Simulation summary

* CaRhCoSnSi [Imm2]: SevenNet-0 (machine-learned potential) bulk modulus K 88 GPa
* MgAgCl<sub>3</sub> [R-3]: PET-OMAD-S (machine-learned potential) bulk modulus K 44 GPa
* HgCd<sub>3</sub>Se<sub>2</sub>Te<sub>2</sub> [R3m]: Stillinger-Weber (force field) bulk modulus K 47 GPa
* ordered Al<sub>0.8</sub>Ga<sub>0.2</sub>N [I-4]: PET-MAD-S 1.6 (machine-learned potential) bulk modulus K 194 GPa
* Fe<sub>5</sub>Pt<sub>2</sub>PdNi<sub>2</sub> [P4/mmm]: MACE-MPA-0 (machine-learned potential) bulk modulus K 194 GPa
* cinnabar-type HgO: rev-vdW-DF2 bulk modulus K 37 GPa; vs expt.: HgO (Pnma): bulk modulus 44 GPa
* CsAuO [I4/mmm]: CAM-B3LYP bulk modulus K 25 GPa
* Ca<sub>2</sub>OsBiO<sub>6</sub> [R-3]: MACE-MPA-0 (machine-learned potential) bulk modulus K 117 GPa